- 3C-silicon carbide, Ag$_{\mathrm{Si}}$ defect, 3C polytype, charge 0, spin 3/2, about Td symmetry, nucleus: Si with 4 C at 1.88 to 1.89 Å, 6.18 Å from the atom with the most spin, mean of 12 alike: DD-PBE0 on HSE06 geometries (remark: the isotropic part lacks core polarization) ²⁹Si isotropic hyperfine coupling constant -0.66 MHz, b(²⁹Si) (A∥ = a + 2b) -0.35 MHz
- silicon-I, Au$_{\mathrm{Si}}$-Ga$_{\mathrm{Si}}$ complex, charge 0, spin 1, about C3v symmetry, nucleus: Si with 4 Si at 2.34 to 2.36 Å, 3.91 Å from the atom with the most spin, mean of 6 alike: PBEsol on HSE06 geometries (remark: the ground state is unsure; the isotropic part lacks core polarization) ²⁹Si isotropic hyperfine coupling constant -4.26 MHz, b(²⁹Si) (A∥ = a + 2b) -1.75 MHz